{"formula": "AuCu2Zn", "sg": "I4/mmm", "xc": "rev-vdW-DF2", "remark": "doubtful: it includes the strain energy of another functional's geometry", "enthalpy of formation [eV atom⁻¹]": -0.1}
{"formula": "F2InLuO2", "sg": "Pc", "xc": "DFT (LDA)", "remark": "doubtful: it includes the strain energy of another functional's geometry", "enthalpy of formation [eV atom⁻¹]": -3.2}